Ga2IrNb5 [I4/mmm] by MACE-MPA-0 (machine-learned potential) → elastic constant C44 60.77 GPa, Poisson's ratio ν_H in the Hill approximation 0.396, polycrystalline longitudinal sound velocity 4.720 km s⁻¹, v_t (polycrystal) 1.962 km s⁻¹, Debye temperature derived from elastic moduli 257.1 K
Lu2C [P-3m1] by PET-OMat-S (machine-learned potential) → elastic constant C44 9.33 GPa, Poisson's ratio ν_H in the Hill approximation 0.291
Ba4SbAsBr2 [I-4m2], keeping the Sr4SbAsBr2 lattice by PET-OMat-S (machine-learned potential) → elastic constant C44 5.69 GPa, Poisson's ratio ν_H in the Hill approximation 0.332
Ni2Ir2Ru3 [R-3m] by MACE-MPA-0 (machine-learned potential) → elastic constant C44 127.7 GPa, Poisson's ratio ν_H in the Hill approximation 0.273, polycrystalline longitudinal sound velocity 5.820 km s⁻¹, v_t (polycrystal) 3.255 km s⁻¹, Debye temperature derived from elastic moduli 454.1 K
Cd2GaFe3 [P4/mmm] by PBEsol → elastic constant C44 78.51 GPa, Poisson's ratio ν_H in the Hill approximation 0.351, polycrystalline longitudinal sound velocity 4.522 km s⁻¹, v_t (polycrystal) 2.168 km s⁻¹, Debye temperature derived from elastic moduli 299.9 K
YLiO2 [P63/mmc] by LDA → elastic constant C44 -2.69 GPa
Hg2Cd2SeTe3 [P3m1] by MACE-MPA-0 (machine-learned potential) → elastic constant C44 10.55 GPa, Poisson's ratio ν_H in the Hill approximation 0.339, polycrystalline longitudinal sound velocity 2.824 km s⁻¹, v_t (polycrystal) 1.395 km s⁻¹, Debye temperature derived from elastic moduli 142.0 K
Ba2SrSn2O7 [I4/mmm] by rigid-ion Morse (force field) → elastic constant C44 40.17 GPa, Poisson's ratio ν_H in the Hill approximation 0.285, polycrystalline longitudinal sound velocity 5.492 km s⁻¹, v_t (polycrystal) 3.012 km s⁻¹, Debye temperature derived from elastic moduli 404.2 K
SnOsNbLi [F-43m] by r²SCAN → elastic constant C44 101.6 GPa, Poisson's ratio ν_H in the Hill approximation 0.303, polycrystalline longitudinal sound velocity 5.157 km s⁻¹, v_t (polycrystal) 2.739 km s⁻¹, Debye temperature derived from elastic moduli 362.8 K
In7N2P5 [I-4m2] by PET-OMat-S (machine-learned potential) → elastic constant C44 44.90 GPa, Poisson's ratio ν_H in the Hill approximation 0.283, empirically estimated Vickers hardness 5.367 GPa, polycrystalline longitudinal sound velocity 4.812 km s⁻¹, v_t (polycrystal) 2.646 km s⁻¹, Debye temperature derived from elastic moduli 308.5 K
Sn2Ti2S5Se3 [P3m1] by PET-OMat-S+D3(BJ) (machine-learned potential) → elastic constant C44 9.74 GPa, Poisson's ratio ν_H in the Hill approximation 0.276
MoNb [Pm-3m] by HSE12s → elastic constant C44 34.01 GPa, Poisson's ratio ν_H in the Hill approximation 0.383, polycrystalline longitudinal sound velocity 5.793 km s⁻¹, v_t (polycrystal) 2.526 km s⁻¹, Debye temperature derived from elastic moduli 334.3 K [lab value: Nb0.5Mo0.5 (alloy, bcc, Im-3m): Debye temperature = 380 K (calorimetric)]
Ag3Ni12Fe [P4/mmm] by PET-OMat-S (machine-learned potential) → elastic constant C44 99.90 GPa, Poisson's ratio ν_H in the Hill approximation 0.315, polycrystalline longitudinal sound velocity 5.341 km s⁻¹, v_t (polycrystal) 2.777 km s⁻¹, Debye temperature derived from elastic moduli 403.5 K
GaGe [F-43m], keeping the SnGe lattice by PBEsol → elastic constant C44 10.66 GPa, Poisson's ratio ν_H in the Hill approximation 0.333, polycrystalline longitudinal sound velocity 2.573 km s⁻¹, v_t (polycrystal) 1.287 km s⁻¹, Debye temperature derived from elastic moduli 140.8 K
BiPt8Sc2 [P4/mmm] by SevenNet-l3i5 (machine-learned potential) → elastic constant C44 23.35 GPa, Poisson's ratio ν_H in the Hill approximation 0.373, polycrystalline longitudinal sound velocity 3.467 km s⁻¹, v_t (polycrystal) 1.560 km s⁻¹, Debye temperature derived from elastic moduli 200.5 K
Y2Mn3OsSi4 [P-4m2] by PET-OMat-S (machine-learned potential) → elastic constant C44 86.42 GPa, Poisson's ratio ν_H in the Hill approximation 0.266, polycrystalline longitudinal sound velocity 5.979 km s⁻¹, v_t (polycrystal) 3.377 km s⁻¹, Debye temperature derived from elastic moduli 443.4 K
TlRhRuTi [F-43m] by LDA → elastic constant C44 86.24 GPa, Poisson's ratio ν_H in the Hill approximation 0.347, polycrystalline longitudinal sound velocity 5.057 km s⁻¹, v_t (polycrystal) 2.450 km s⁻¹, Debye temperature derived from elastic moduli 329.7 K
Al6Cu3Ir [P3m1] by PET-OMat-S (machine-learned potential) → elastic constant C44 57.03 GPa, Poisson's ratio ν_H in the Hill approximation 0.269, polycrystalline longitudinal sound velocity 5.759 km s⁻¹, v_t (polycrystal) 3.236 km s⁻¹, Debye temperature derived from elastic moduli 432.5 K
AlPd3 [Pm-3m] by PBEsol → elastic constant C44 96.43 GPa, Poisson's ratio ν_H in the Hill approximation 0.350, polycrystalline longitudinal sound velocity 5.237 km s⁻¹, v_t (polycrystal) 2.513 km s⁻¹, Debye temperature derived from elastic moduli 347.0 K
Ga3InS4 [R3m] by PET-OMAD-S+D3(BJ) (machine-learned potential) → elastic constant C44 12.93 GPa, Poisson's ratio ν_H in the Hill approximation 0.272
In4Ti5Si [P4/mmm] by MACE-MPA-0 (machine-learned potential) → elastic constant C44 79.04 GPa, Poisson's ratio ν_H in the Hill approximation 0.296, polycrystalline longitudinal sound velocity 5.010 km s⁻¹, v_t (polycrystal) 2.697 km s⁻¹, Debye temperature derived from elastic moduli 340.7 K
ZnHgS2 [P6_3mc] by Stillinger-Weber (force field) → elastic constant C44 23.27 GPa, Poisson's ratio ν_H in the Hill approximation 0.353, polycrystalline longitudinal sound velocity 4.502 km s⁻¹, v_t (polycrystal) 2.145 km s⁻¹, Debye temperature derived from elastic moduli 255.1 K
GaHg2CuTe4 [I-4] by MACE-MPA-0 (machine-learned potential) → elastic constant C44 22.62 GPa, Poisson's ratio ν_H in the Hill approximation 0.320, polycrystalline longitudinal sound velocity 2.990 km s⁻¹, v_t (polycrystal) 1.539 km s⁻¹, Debye temperature derived from elastic moduli 160.7 K
Au5Ge [R32] by MACE-MPA-0 (machine-learned potential) → elastic constant C44 7.77 GPa, Poisson's ratio ν_H in the Hill approximation 0.473, polycrystalline longitudinal sound velocity 2.795 km s⁻¹, v_t (polycrystal) 0.635 km s⁻¹, Debye temperature derived from elastic moduli 82.12 K
MgHg6Se5Te2 [R3m] by PET-OMat-S (machine-learned potential) → elastic constant C44 11.95 GPa, Poisson's ratio ν_H in the Hill approximation 0.339, polycrystalline longitudinal sound velocity 2.857 km s⁻¹, v_t (polycrystal) 1.412 km s⁻¹, Debye temperature derived from elastic moduli 148.4 K
RuLu [Pm-3m] by r²SCAN → elastic constant C44 46.73 GPa, Poisson's ratio ν_H in the Hill approximation 0.318, polycrystalline longitudinal sound velocity 4.120 km s⁻¹, v_t (polycrystal) 2.129 km s⁻¹, Debye temperature derived from elastic moduli 269.3 K
MnInCu2Se4 [I-42m] by MACE-MPA-0 (machine-learned potential) → elastic constant C44 22.26 GPa, Poisson's ratio ν_H in the Hill approximation 0.368, polycrystalline longitudinal sound velocity 3.753 km s⁻¹, v_t (polycrystal) 1.714 km s⁻¹, Debye temperature derived from elastic moduli 199.4 K
strontium squarate (SrC4O4) [I4_1/amd] by MACE-MPA-0 (machine-learned potential) → elastic constant C44 5.82 GPa, Poisson's ratio ν_H in the Hill approximation 0.358
V4Al5Ti3Zr4 [I4mm] by PET-OMat-S (machine-learned potential) → elastic constant C44 72.65 GPa, Poisson's ratio ν_H in the Hill approximation 0.316, polycrystalline longitudinal sound velocity 5.794 km s⁻¹, v_t (polycrystal) 3.007 km s⁻¹, Debye temperature derived from elastic moduli 388.1 K
SnGaAuSe4 [I-4] by MACE-MPA-0 (machine-learned potential) → elastic constant C44 17.61 GPa, Poisson's ratio ν_H in the Hill approximation 0.302, polycrystalline longitudinal sound velocity 2.803 km s⁻¹, v_t (polycrystal) 1.493 km s⁻¹, Debye temperature derived from elastic moduli 164.3 K
MoNi2 [P6_3/mmc] by EAM (force field) → elastic constant C44 46.89 GPa, Poisson's ratio ν_H in the Hill approximation 0.330, polycrystalline longitudinal sound velocity 5.058 km s⁻¹, v_t (polycrystal) 2.546 km s⁻¹, Debye temperature derived from elastic moduli 363.5 K
LaFe2Si [P63/mmc] by PET-OMat-S (machine-learned potential) → elastic constant C44 18.19 GPa, Poisson's ratio ν_H in the Hill approximation 0.322, polycrystalline longitudinal sound velocity 4.809 km s⁻¹, v_t (polycrystal) 2.465 km s⁻¹, Debye temperature derived from elastic moduli 310.5 K